DFT results

r2SCAN run on one Rb interstitial in FSG (SiOF) with 7% F, charge state +1, averaged over cells (remark: the glass is a bond-switching model) finished: Bader charge of Rb (at the start of migration) = 0.94 e, net spin moment (at the start of migration) = 0 μB, distance from Rb to its nearest atom (at the start of migration) = 2.90 Å, strain energy of the glass (at the start of migration) = 0.21 eV
r2SCAN run on an extra Rb atom in amorphous InGaZnO4, charge +1, mean over cells' lowest sites (remark: a learned potential made the glass) finished: Bader charge of Rb = 0.83 e, net spin moment = 0 μB